bcc W Σ3 (111)[1-10] symmetric tilt grain boundary containing Sn solute, one solute atom per 0.70 nm² by RPBE (remark: only its sign in r2SCAN was checked against measurements) => Rice-Wang change in the work of separation per solute atom (negative if embrittling) (solute at its most stable site on either fracture surface) -1.94 eV
Mo_Si substitutional defect at the Σ5 (310)[001] symmetric tilt GB in CoSi2 (fluorite), one solute atom per 0.89 nm² by RPBE (remark: not checked against measurements; the fracture surfaces are metastable; the host has moments that may be an artifact) => Rice-Wang change in the work of separation per solute atom (negative if embrittling) (solute left where the cleavage finds it) 0.57 eV
Mn_Ni substitutional defect at the Σ5 (210)[001] symmetric tilt GB in NiSi2 (fluorite), one solute atom per 1.30 nm² by RPBE (remark: not checked against measurements; the cut leaves faces that lie above the crystal's plain ones) => Rice-Wang change in the work of separation per solute atom (negative if embrittling) (solute at its most stable site on either fracture surface) 0.75 eV
Ni at the Mo(110)/N-terminated wurtzite AlN(000-1) coincidence interface, one solute atom per 0.84 nm², matched at 6:5 surface cells, rotated by 19.5°, AlN strained by 1.4% and -0.6% by RPBE (remark: the same calculation in r2SCAN missed its lab check; an idealized interface, with no sites tried inside the AlN; includes a transfer of charge that parted faces wouldn't have) => Rice-Wang change in the work of separation per solute atom (negative if embrittling) (solute on the AlN fracture surface) -0.61 eV
Mo_Al substitutional defect in the Σ11(113)[1-10] STGB of AuCu3-type Al3Sc, one solute atom per 1.11 nm² by DFT (PBEsol) (remark: not checked against measurements) => Rice-Wang change in the work of separation per solute atom (negative if embrittling) (solute at its most stable site on either fracture surface) 0.24 eV
Cl substituting for Si at the coincidence interface of Pnma NiSi(010) with Ta-terminated WC-type TaN(0001), one solute atom per 1.42 nm², matched at 5:19 surface cells, rotated by 7.4°, TaN strained by 3.5% and -3% by DFT (PBEsol) (remark: the same calculation in r2SCAN missed its lab check; an idealized interface, with no sites tried inside the TaN; the conductor would break within itself first) => Rice-Wang change in the work of separation per solute atom (negative if embrittling) (solute on the TaN fracture surface) -4.09 eV
Zn at the Cu(111)/B1-TaN(111) CSL interface (Ta termination), one solute atom per 0.72 nm², matched at 13:9 surface cells, rotated by 13.9°, TaN strained by -2.3% and -2.3% by DFT (r2SCAN) (remark: this method missed its lab check; an idealized interface, with no sites tried inside the TaN; the partner has distorted; the conductor would break within itself first) => Rice-Wang change in the work of separation per solute atom (negative if embrittling) (solute on the Cu fracture surface) -0.18 eV, change in the work of separation per area (solute on the Cu fracture surface) -0.04 J/m²
P atom at the coherent Ir/Ru interface with Ir(111) ∥ Ru(0001), one solute atom per 0.77 nm², matched at 1:1 surface cells, rotated by 0°, Ru strained by 0.5% and 0.5% by DFT (PBEsol) (remark: the same calculation in r2SCAN missed its lab check; an idealized interface, with no sites tried inside the Ru; the conductor would break within itself first) => Rice-Wang change in the work of separation per solute atom (negative if embrittling) (solute on the Ru fracture surface) -3.23 eV
Ru substituting for Ti at the coincidence interface of C54 TiSi2(001) with Si-terminated 3C-SiC(111), one solute atom per 0.59 nm², matched at 3:7 surface cells, rotated by 10.7°, SiC strained by 1.6% and 1%, with a the shortest axis and c the longest by DFT (r2SCAN) (remark: this method missed its lab check; an idealized interface, with no sites tried inside the SiC; includes a transfer of charge that parted faces wouldn't have) => Rice-Wang change in the work of separation per solute atom (negative if embrittling) (solute on the SiC fracture surface) 2.51 eV, change in the work of separation per area (solute on the SiC fracture surface) 0.68 J/m²
P substituting for Ti at the coincidence interface of C54 TiSi2(001) with N-terminated TiN(111), one solute atom per 1.38 nm², matched at 7:19 surface cells, rotated by 4.2°, TiN strained by -3.1% and -3.6%, with a the shortest axis and c the longest by RPBE (remark: the same calculation in r2SCAN missed its lab check; an idealized interface, with no sites tried inside the TiN; the fracture surfaces are metastable; the conductor would break within itself first) => Rice-Wang change in the work of separation per solute atom (negative if embrittling) (solute on the TiSi2 fracture surface) -4.12 eV
RhAl (CsCl prototype), Σ5 (310)[001] symmetric tilt GB, Ag on Al site, one solute atom per 0.84 nm² by DFT (PBEsol) (remark: not checked against measurements) => Rice-Wang change in the work of separation per solute atom (negative if embrittling) (solute at its most stable site on either fracture surface) -0.21 eV
Ga at the Mo/TiN coincidence phase boundary, (110) plane of Mo against the N-terminated (111) plane of TiN, one solute atom per 0.98 nm², matched at 14:13 surface cells, rotated by 0.8°, TiN strained by 0.2% and -2.7% by DFT (r2SCAN) (remark: this method missed its lab check; an idealized interface, with no sites tried inside the TiN; the fracture surfaces are metastable) => Rice-Wang change in the work of separation per solute atom (negative if embrittling) (solute on the Mo fracture surface) -1.30 eV, change in the work of separation per area (solute on the Mo fracture surface) -0.21 J/m²
manganese at the coincidence interface joining Ir(111) to a graphene bilayer, one solute atom per 0.83 nm², matched at 13:16 surface cells, rotated by 13.9°, graphene strained by -0.5% and -0.5% by RPBE+D4 (remark: the same calculation in r2SCAN missed its lab check; an idealized interface, with no sites tried inside the graphene; its dispersion energy is unsure; its electronic state is unsure) => Rice-Wang change in the work of separation per solute atom (negative if embrittling) (solute on the graphene fracture surface) 4.24 eV
Ni at a Σ = 13 (431)[-111] symmetric tilt GB in face-centred cubic Cu, one solute atom per 0.98 nm² by DFT (r2SCAN) (remark: only its sign was checked against measurements) => Rice-Wang change in the work of separation per solute atom (negative if embrittling) (solute at its most stable site on either fracture surface) -0.01 eV, change in the work of separation per area (solute at its most stable site on either fracture surface) 0.00 J/m²
Ru substituting for Cu at the coincidence interface of Al-terminated θ-CuAl2(001) with O-terminated α-quartz SiO2(0001), one solute atom per 1.08 nm², matched at 3:5 surface cells, rotated by 15°, SiO2 strained by 3.5% and -0.4% by DFT (r2SCAN) (remark: this method missed its lab check; an idealized interface, with no sites tried inside the SiO2; the partner has distorted; the conductor would break within itself first; the fracture surfaces are metastable; the bare oxygen-rich face may have a lower form) => Rice-Wang change in the work of separation per solute atom (negative if embrittling) (solute on the CuAl2 fracture surface) 0.36 eV, change in the work of separation per area (solute on the CuAl2 fracture surface) 0.05 J/m²
Ar at the Σ13 (431)[-111] symmetric tilt grain boundary in bcc Mo, one solute atom per 1.01 nm² by DFT (PBEsol) (remark: only its sign in r2SCAN was checked against measurements) => Rice-Wang change in the work of separation per solute atom (negative if embrittling) (solute left where the cleavage finds it) -4.94 eV
B at the Cu(111)/Ta2N(0001) coincidence interface (trigonal Ta2N, Ta-terminated), one solute atom per 0.72 nm², matched at 13:9 surface cells, rotated by 13.9°, Ta2N strained by -1.2% and -1.2% by RPBE (remark: the same calculation in r2SCAN missed its lab check; an idealized interface, with no sites tried inside the Ta2N; the conductor would break within itself first) => Rice-Wang change in the work of separation per solute atom (negative if embrittling) (solute on the Cu fracture surface) 0.92 eV
P-segregated Mo(110)/Ti(0001) coincidence interface, one solute atom per 1.05 nm², matched at 15:14 surface cells, rotated by 0.4°, Ti strained by 1.4% and -0.6% by DFT (PBEsol) (remark: the same calculation in r2SCAN missed its lab check; an idealized interface, with no sites tried inside the Ti; the partner has distorted) => Rice-Wang change in the work of separation per solute atom (negative if embrittling) (solute on the Mo fracture surface) 0.62 eV
As at the Cu(111)/β-Si3N4(0001) coincidence interface, one solute atom per 0.50 nm², matched at 9:1 surface cells, rotated by 0°, Si3N4 strained by -0.3% and -0.3% by RPBE (remark: the same calculation in r2SCAN missed its lab check; an idealized interface, with no sites tried inside the Si3N4; the conductor would break within itself first; the fracture surfaces are metastable; holds only for this coverage, as the guest rebuilds the face; includes a transfer of charge that parted faces wouldn't have) => Rice-Wang change in the work of separation per solute atom (negative if embrittling) (solute on the Si3N4 fracture surface) 0.23 eV
Sn at the symmetric [1-210] tilt grain boundary with (20-21) boundary plane in hcp Ru, one solute atom per 0.72 nm² by DFT (r2SCAN) (remark: only its sign was checked against measurements; the host has moments that may be an artifact) => Rice-Wang change in the work of separation per solute atom (negative if embrittling) (solute at its most stable site on either fracture surface) -1.73 eV, change in the work of separation per area (solute at its most stable site on either fracture surface) -0.39 J/m²
Fe at the coincidence interface of Cu(111) with Ti-terminated TiN(111), one solute atom per 0.66 nm², matched at 4:3 surface cells, rotated by 30°, TiN strained by -2.4% and -2.4% by DFT (PBEsol) (remark: the same calculation in r2SCAN missed its lab check; an idealized interface, with no sites tried inside the TiN; the conductor would break within itself first) => Rice-Wang change in the work of separation per solute atom (negative if embrittling) (solute on the TiN fracture surface) 0.69 eV
ruthenium substituting for cobalt at the coincidence interface between Si-terminated CoSi2(111) and N-terminated WC-type TaN(0001), one solute atom per 0.86 nm², matched at 7:12 surface cells, rotated by 10.9°, TaN strained by -2.2% and -2.2% by DFT (PBEsol) (remark: the same calculation in r2SCAN missed its lab check; an idealized interface, with no sites tried inside the TaN; a lower structure may exist; the clean interface may be only metastable; the conductor would break within itself first; the fracture surfaces are metastable) => Rice-Wang change in the work of separation per solute atom (negative if embrittling) (solute on the TaN fracture surface) 2.96 eV
Al-site Cl at the coincidence interface of IrAl(110) on O-terminated α-quartz SiO2(0001), one solute atom per 1.27 nm², matched at 10:6 surface cells, rotated by 0°, SiO2 strained by 1.4% and -0.6% by DFT (PBEsol) (remark: the same calculation in r2SCAN missed its lab check; an idealized interface, with no sites tried inside the SiO2; the partner has distorted; a lower, rearranged form isn't counted; the conductor would break within itself first; the fracture surfaces are metastable; the bare oxygen-rich face may have a lower form) => Rice-Wang change in the work of separation per solute atom (negative if embrittling) (solute on the IrAl fracture surface) -3.18 eV
Ti substituting for Cu at the coincidence interface of Al-terminated θ-CuAl2(001) with TiN(001), one solute atom per 0.72 nm², matched at 1:4 surface cells, rotated by 0°, TiN strained by 0.3% and 0.3% by DFT (PBEsol) (remark: the same calculation in r2SCAN missed its lab check; an idealized interface, with no sites tried inside the TiN; may depend strongly on the coverage) => Rice-Wang change in the work of separation per solute atom (negative if embrittling) (solute on the CuAl2 fracture surface) 0.21 eV
Ta at the coincidence interface of Mo(110) with two sheets of graphene, one solute atom per 1.12 nm², matched at 16:22 surface cells, rotated by 6.2°, graphene strained by -0.1% and -2.6% by r2SCAN+rVV10 (remark: the same calculation in r2SCAN missed its lab check; an idealized interface, with no sites tried inside the graphene) => Rice-Wang change in the work of separation per solute atom (negative if embrittling) (solute on the graphene fracture surface) 7.33 eV, change in the work of separation per area (solute on the graphene fracture surface) 1.05 J/m²
Mg-for-W substitution at the (211) twin boundary in C11b WSi2, one solute atom per 0.85 nm² by RPBE (remark: not checked against measurements) => Rice-Wang change in the work of separation per solute atom (negative if embrittling) (solute left where the cleavage finds it) -1.88 eV
interstitial N at the coincidence interface of B20 CoSi(001) with O-terminated α-quartz SiO2(0001), one solute atom per 1.54 nm², matched at 8:7 surface cells, rotated by 0°, SiO2 strained by 2.9% and 1.8% by RPBE (remark: the same calculation in r2SCAN missed its lab check; an idealized interface, with no sites tried inside the SiO2; the partner has distorted; the host has moments that may be an artifact; the interface was relaxed in a higher electronic state; the fracture surfaces are metastable; the conductor would break within itself first; the bare oxygen-rich face may have a lower form) => Rice-Wang change in the work of separation per solute atom (negative if embrittling) (solute on the CoSi fracture surface) -0.54 eV
Ru substituting for Ti at the coincidence interface of C54 TiSi2(001) with Ta-terminated WC-type TaN(0001), one solute atom per 1.38 nm², matched at 7:19 surface cells, rotated by 4.2°, TaN strained by -1.2% and -1.8%, with a the shortest axis and c the longest by DFT (PBEsol) (remark: the same calculation in r2SCAN missed its lab check; an idealized interface, with no sites tried inside the TaN; the conductor would break within itself first) => Rice-Wang change in the work of separation per solute atom (negative if embrittling) (solute on the TaN fracture surface) 1.70 eV
W at an Al site of the [-111] Σ7 (321) symmetric tilt grain boundary in NiAl with the CsCl structure, one solute atom per 0.92 nm² by RPBE (remark: not checked against measurements) => Rice-Wang change in the work of separation per solute atom (negative if embrittling) (solute at its most stable site on either fracture surface) 0.07 eV
manganese substituted for silicon at the (103)[010] symmetrical tilt grain boundary in C11b-structured MoSi2, one solute atom per 0.99 nm² by DFT (r2SCAN) (remark: not checked against measurements) => Rice-Wang change in the work of separation per solute atom (negative if embrittling) (solute at its most stable site on either fracture surface) 0.55 eV, change in the work of separation per area (solute at its most stable site on either fracture surface) 0.09 J/m², free-surface segregation energy from a substitutional site in bulk MoSi2 (negative if bound) (solute at its most stable site on either fracture surface) -0.89 eV
Sb-segregated Mo(110)/Ru(0001) coincidence interface, one solute atom per 1.05 nm², matched at 15:16 surface cells, rotated by 24.7°, Ru strained by 3% and 0.9% by RPBE (remark: the same calculation in r2SCAN missed its lab check; an idealized interface, with no sites tried inside the Ru) => Rice-Wang change in the work of separation per solute atom (negative if embrittling) (solute on the Ru fracture surface) -2.02 eV
W substituting for Al at the coincidence interface of NiAl(110) with Ru(0001), one solute atom per 0.93 nm², matched at 8:15 surface cells, rotated by 30°, Ru strained by -0.2% and -2.2% by DFT (PBEsol) (remark: the same calculation in r2SCAN missed its lab check; an idealized interface, with no sites tried inside the Ru; the conductor would break within itself first) => Rice-Wang change in the work of separation per solute atom (negative if embrittling) (solute on the NiAl fracture surface) 0.37 eV